Computed values

With DFT (r2SCAN), we obtain for BaHg3ZnTe5 (P2_13, #198) a computed band gap of 0.81 eV.
With r2SCAN+rVV10, we obtain for Pb8Tb18RuI18 (P-3m1, #164) a formation energy of -1.22 eV/atom.
With r2SCAN+D4, we obtain for TiAsTe4 (Cmc2_1, #36) a density of 6.15 g/cm³, an energy above competing phases of 78 meV/atom and a states at Fermi level of 0.70 per eV per atom.
With the study of adsorption in HSE06+D4 (starting from r2SCAN+rVV10's structures), we obtain for the K8FeSb7S16(110) surface (C2, #5) (slab: large) (remark: on one of two sides that nearly tie) an adsorption energy of H by HSE06+D4 of -0.40 eV.
With hybrid DFT (HSE06), we obtain for Cd2As2Te (P2221) a computed band gap of 1.39 eV.
With DFT (r2SCAN), we obtain for CsBaAu3 (Cmcm, #63) a density of 8.84 g/cm³, an energy above competing phases of 36 meV/atom, a cohesive energy of 3.18 eV/atom and a states at Fermi level of 0.25 per eV per atom.
Calculations on Pb3GeO5 (Pmc2_1, #26) with DFT (r2SCAN) yield a formation energy of -1.43 eV/atom.
With DFT (r2SCAN), we obtain for the Ag3ScSb2S6(10-11) surface (R-3, #148) (remark: may be polar) a surface energy of 0.59 J/m2.
Calculations on the Ni4Ga3Sb(10-11) surface (R3, #146) with RPBE (remark: relaxed again to a volume 9% larger than its try's) yield an adsorption energy of H by RPBE of -0.11 eV.
Calculations on CaMgZn2(NH2)3F5 (P1) with hybrid DFT (HSE06) yield a computed least direct gap of 4.90 eV, a density of 2.12 g/cm³ and an energy above competing phases of 117 meV/atom.
Calculations on Co3Ni2Al4Si2 (Immm, #71) with DFT (r2SCAN) yield a bulk modulus of 178 GPa.
With DFT (r2SCAN), we obtain for CaSiF6 (P-31c, #163) a density of 2.93 g/cm³, an energy above competing phases of -61 meV/atom and a cohesive energy of 5.27 eV/atom. Experiment gives CaSiF6 (phase not stated) a density of 2.662 g/cm³ (290.7 K).